manganese monoarsenide (MnAs) in Pnma
functional: DFT-LDA
net moment: 0.77 μB/atom
measured: MnAs (NiAs type, P63/mmc): saturation moment per atom = 1.7 μB (0 K)

TiCo2Ni in I-4m2
functional: GGA-PBEsol
net moment: 0.51 μB/atom

uranium diantimonide (USb2) in P4/nmm
functional: PBEsol+SOC
remark: not the ground state
net moment: 0.45 μB/atom

NbFeAs in P-62m
functional: DFT-LDA
remark: not the ground state
net moment: 0.14 μB/atom